* Gd5As2O10I in C2/m: r²SCAN rms displacement along one axis at 0 K (Gd) 0.032 Å, rms displacement along one axis at 0 K (As) 0.037 Å, rms displacement along one axis at 0 K (O) 0.058 Å, rms displacement along one axis at 0 K (I) 0.042 Å
* RbW3Cl9 in P-3: r2SCAN+U rms displacement along one axis at 0 K (Rb) 0.066 Å, rms displacement along one axis at 0 K (W) 0.037 Å, rms displacement along one axis at 0 K (Cl) 0.060 Å
* Li2Sn(OH)6·2H2O in P2_1/c: r2SCAN+rVV10 rms displacement along one axis at 0 K (Li) 0.082 Å, rms displacement along one axis at 0 K (Sn) 0.036 Å, rms displacement along one axis at 0 K (O) 0.064 Å, rms displacement along one axis at 0 K (H) 0.128 Å
* FeZn2SbO6 in R3: r2SCAN+U rms displacement along one axis at 0 K (Zn) 0.043 Å, rms displacement along one axis at 0 K (Fe) 0.039 Å, rms displacement along one axis at 0 K (Sb) 0.028 Å, rms displacement along one axis at 0 K (O) 0.054 Å
* Mg2BiYO6 in R3: r²SCAN rms displacement along one axis at 0 K (Y) 0.036 Å, rms displacement along one axis at 0 K (Bi) 0.026 Å, rms displacement along one axis at 0 K (Mg) 0.050 Å, rms displacement along one axis at 0 K (O) 0.055 Å
* Cr4InCuSe8 in F-43m: r²SCAN rms displacement along one axis at 0 K (Cu) 0.051 Å, rms displacement along one axis at 0 K (In) 0.038 Å, rms displacement along one axis at 0 K (Cr) 0.042 Å, rms displacement along one axis at 0 K (Se) 0.040 Å
* Cs3Ba2USe6 in C2/m: r2SCAN+rVV10 rms displacement along one axis at 0 K (Cs) 0.051 Å, rms displacement along one axis at 0 K (Ba) 0.041 Å, rms displacement along one axis at 0 K (U) 0.031 Å, rms displacement along one axis at 0 K (Se) 0.047 Å
* Ga2Mn2Se5 in P-3m1: r2SCAN+rVV10 rms displacement along one axis at 0 K (Mn) 0.055 Å, rms displacement along one axis at 0 K (Ga) 0.045 Å, rms displacement along one axis at 0 K (Se) 0.045 Å
* In4Bi2S9 in P-3c1: r²SCAN rms displacement along one axis at 0 K (Bi) 0.037 Å, rms displacement along one axis at 0 K (In) 0.042 Å, rms displacement along one axis at 0 K (S) 0.054 Å
* ZnSi64 in P-43m: r²SCAN rms displacement along one axis at 0 K (Zn) 0.048 Å, rms displacement along one axis at 0 K (Si) 0.049 Å
* orthorhombic RbClO4: r²SCAN rms displacement along one axis at 0 K (Rb) 0.057 Å, rms displacement along one axis at 0 K (Cl) 0.055 Å, rms displacement along one axis at 0 K (O) 0.082 Å
* MgFeCrO4 in P4122: r2SCAN+U rms displacement along one axis at 0 K (Mg) 0.048 Å, rms displacement along one axis at 0 K (Fe) 0.037 Å, rms displacement along one axis at 0 K (Cr) 0.035 Å, rms displacement along one axis at 0 K (O) 0.051 Å
* Cd3HgSe4 in P-43m: r2SCAN+rVV10 rms displacement along one axis at 0 K (Hg) 0.048 Å, rms displacement along one axis at 0 K (Cd) 0.049 Å, rms displacement along one axis at 0 K (Se) 0.046 Å
* Cs3MnI5 in I4/mcm: r2SCAN+U+rVV10 rms displacement along one axis at 0 K (Cs) 0.054 Å, rms displacement along one axis at 0 K (Mn) 0.055 Å, rms displacement along one axis at 0 K (I) 0.055 Å
* VCsS2 in C2/c: r2SCAN+rVV10 rms displacement along one axis at 0 K (Cs) 0.049 Å, rms displacement along one axis at 0 K (V) 0.046 Å, rms displacement along one axis at 0 K (S) 0.059 Å
* Fe4TiSi3 in P4/mmm: r²SCAN rms displacement along one axis at 0 K (Ti) 0.035 Å, rms displacement along one axis at 0 K (Fe) 0.034 Å, rms displacement along one axis at 0 K (Si) 0.043 Å
* Co7Fe9 in Pm-3m: r²SCAN rms displacement along one axis at 0 K (Fe) 0.037 Å, rms displacement along one axis at 0 K (Co) 0.037 Å
* SnZn2GeN4 in I-4: r²SCAN rms displacement along one axis at 0 K (Zn) 0.040 Å, rms displacement along one axis at 0 K (Sn) 0.031 Å, rms displacement along one axis at 0 K (Ge) 0.033 Å, rms displacement along one axis at 0 K (N) 0.050 Å
* DyRbS2 in R-3m: r2SCAN+rVV10 rms displacement along one axis at 0 K (Rb) 0.050 Å, rms displacement along one axis at 0 K (Dy) 0.034 Å, rms displacement along one axis at 0 K (S) 0.051 Å
* gamma-Nb4N3 in I4/mmm: r²SCAN rms displacement along one axis at 0 K (Nb) 0.034 Å, rms displacement along one axis at 0 K (N) 0.051 Å
* FeLi4N2 in P-1: r²SCAN rms displacement along one axis at 0 K (Li) 0.087 Å, rms displacement along one axis at 0 K (Fe) 0.045 Å, rms displacement along one axis at 0 K (N) 0.062 Å
* PbSr4O5 in I4: r²SCAN rms displacement along one axis at 0 K (Sr) 0.040 Å, rms displacement along one axis at 0 K (Pb) 0.038 Å, rms displacement along one axis at 0 K (O) 0.064 Å
* Sn3Ba in P6_3/mmc: r²SCAN rms displacement along one axis at 0 K (Ba) 0.044 Å, rms displacement along one axis at 0 K (Sn) 0.044 Å
* Li2SrSnS4 in I-42m: r²SCAN rms displacement along one axis at 0 K (Li) 0.096 Å, rms displacement along one axis at 0 K (Sr) 0.047 Å, rms displacement along one axis at 0 K (Sn) 0.038 Å, rms displacement along one axis at 0 K (S) 0.056 Å
* VRh3 in Pm-3m: r²SCAN rms displacement along one axis at 0 K (V) 0.043 Å, rms displacement along one axis at 0 K (Rh) 0.032 Å
* VMgY2O6 in P2_1/c: r2SCAN+U rms displacement along one axis at 0 K (Y) 0.036 Å, rms displacement along one axis at 0 K (Mg) 0.047 Å, rms displacement along one axis at 0 K (V) 0.036 Å, rms displacement along one axis at 0 K (O) 0.054 Å
* Ti2VO6 in Pnnm: r2SCAN+U rms displacement along one axis at 0 K (Ti) 0.041 Å, rms displacement along one axis at 0 K (V) 0.042 Å, rms displacement along one axis at 0 K (O) 0.053 Å
* ZnRaAsF in P4/nmm: r²SCAN rms displacement along one axis at 0 K (Ra) 0.034 Å, rms displacement along one axis at 0 K (Zn) 0.050 Å, rms displacement along one axis at 0 K (As) 0.044 Å, rms displacement along one axis at 0 K (F) 0.066 Å
* Mg5BaSb4 in P-3m1: r2SCAN+rVV10 rms displacement along one axis at 0 K (Ba) 0.040 Å, rms displacement along one axis at 0 K (Mg) 0.065 Å, rms displacement along one axis at 0 K (Sb) 0.041 Å
* inverse spinel Ga2NiO4 in P4_122: r2SCAN+U rms displacement along one axis at 0 K (Ni) 0.037 Å, rms displacement along one axis at 0 K (Ga) 0.035 Å, rms displacement along one axis at 0 K (O) 0.050 Å
* PdPbF4 in I4/mcm: r²SCAN rms displacement along one axis at 0 K (Pb) 0.036 Å, rms displacement along one axis at 0 K (Pd) 0.039 Å, rms displacement along one axis at 0 K (F) 0.069 Å
* Y2S3 in Pnma: r²SCAN rms displacement along one axis at 0 K (Y) 0.039 Å, rms displacement along one axis at 0 K (S) 0.050 Å